formula & symmetry & method & result \\
\hline
tetragonal Ge1 La2 Pt3 Si4 & P-4m2 & r2SCAN meta-GGA & unscreened Drude plasma energy 3.88 eV; minimum principal-axis bare plasma energy ħω_p,min 2.52 eV; lowest plasmon energy ħω_pl 16.00 eV; α_s (opaque sample) 44 %; T_vis of a 10 nm film 26 %; width of the hyperbolic frequency range 0.00 eV \\
hexagonal Bi3 Ga3 La10 & P-62m & r2SCAN meta-GGA & resistivity × MFP, worst axis 69.9 ×10⁻¹⁶ Ω m² \\
tetragonal Al7 Ge4 Ir1 Y2 & P-42_1m & r2SCAN meta-GGA & mean Bader basin volume V_Bader of Y 16.4 Å³; mean Bader basin volume V_Bader of Ir 40.7 Å³; mean Bader basin volume V_Bader of Al 9.7 Å³; mean Bader basin volume V_Bader of Ge 31.2 Å³ \\
Ca3Ga4Si2 & C2/m & r2SCAN meta-GGA & C44 50.3 GPa; C55 53.7 GPa; C66 45.3 GPa; C15 -13.9 GPa; C25 -16.2 GPa; C35 -23.3 GPa \\